Simulation summary

RhCuAl2 in Cmme by HSE12s -> calculated band gap 0.00 eV